Simulation summary

Compound, Space group, Functional, Alloy formation enthalpy from the R3 parent compounds Lu2ScAlO6 and In2ScAlO6 [meV/atom]
AlScInLuO6, "R3, No. 146", BLYP, 0.968